r²SCAN gives Ba3Sr2Au (Immm) a cohesive energy of 2.47 eV/atom, a states at Fermi level of 0.99 per eV per atom and an unenhanced Sommerfeld coefficient of 13.98 mJ/(mol K²).

r²SCAN gives RaFeCm₂S₅ (#108) a cohesive energy of 5.08 eV/atom, a density of 7.44 g/cm³ and a net moment of 10 μB per formula unit.

r²SCAN gives NiCo₃Cr₈S₁₆ (#25) a cohesive energy of 4.28 eV/atom and a density of 3.99 g/cm³.

r2SCAN+rVV10 gives K₃Sc₂NpSe₆ (#12) a cohesive energy of 4.54 eV/atom and a density of 4.66 g/cm³.